Simulation summary

r2SCAN meta-GGA predicts that the inversion boundary (IDB* model) with (10-10) boundary plane in zinc oxide (P6_3mc) (2×10²⁰ h⁺/cm³ in the valence band) has an expansion normal to the fault of 0.063 Å.